{"formula": "ZrNbCrC", "sg": "P-6m2", "xc": "BEEF-vdW", "DOS within ~0.2 eV of EF [states/eV per atom]": 1.062, "DOS spin polarization near EF [%]": -0.61, "largest single-site spin moment (m_max) [μ_B]": 0.908}
{"formula": "RhGe2", "sg": "Fm-3m", "xc": "GGA-PBEsol", "DOS within ~0.2 eV of EF [states/eV per atom]": 0.412, "average Fermi velocity [10⁵ m/s]": 7.473, "Hill-averaged shear modulus GH [GPa]": 18.56, "VRH-averaged elastic modulus E [GPa]": 53.33, "elastic stiffness c11 [GPa]": 162.0, "elastic stiffness c12 [GPa]": 130.0}
{"formula": "Zr2CuAsP", "sg": "P3m1", "case": "at 10 GPa", "xc": "WC", "DOS within ~0.2 eV of EF [states/eV per atom]": 0.504}
{"formula": "ScNi4In", "sg": "F-43m", "xc": "MGGAC", "DOS within ~0.2 eV of EF [states/eV per atom]": 0.705}
{"formula": "WMoIr2Ru4", "sg": "Amm2", "xc": "MGGAC", "DOS within ~0.2 eV of EF [states/eV per atom]": 0.547}
{"formula": "TiNi", "sg": "R-3m", "xc": "DFT-LDA", "remark": "doubtful: it relaxed to a cell whose proportions differ from the given one's by over 8%", "DOS within ~0.2 eV of EF [states/eV per atom]": 1.187, "average Fermi velocity [10⁵ m/s]": 3.028, "E − E(P4/nmm) [meV per atom]": 215.8}
{"formula": "MnRuSi4", "sg": "P4/mmm", "xc": "WC", "DOS within ~0.2 eV of EF [states/eV per atom]": 0.455}
{"formula": "LaAu4Sn3", "sg": "P4/mmm", "xc": "r2SCAN+D3(BJ)-ATM+SOC", "DOS within ~0.2 eV of EF [states/eV per atom]": 0.400}